DFT results

r²SCAN+rVV10 predicts that a substrate-free ZrO$_2$ film with a thickness of 2 cation layers, cut parallel to the (111) plane of the polar Pca21 crystal (polar direction [001], 1×2 periodicity, 1 O²⁻ relocated per 92 Å² cell (negative face → positive face, by as-cleaved polarity)) (remark: not checked against measurements; the film left that phase as it relaxed, and what it became depends on the search) has a cation-plane spacing d(1–2), numbered inwards from the face at the positive end of the polarisation of 2.983 Å. r²SCAN+rVV10 predicts that a (10-10) slab in vacuum with 4 cation layers cleaved from bulk wurtzite AlN (space group P6_3mc) (uncovered surfaces) (remark: not checked against measurements) has an out-of-plane distance between metal-ion layers 1 and 2, numbered from each free surface and averaged over the two of 2.611 Å and an out-of-plane distance between metal-ion layers 2 and 3, numbered from each free surface and averaged over the two of 2.664 Å.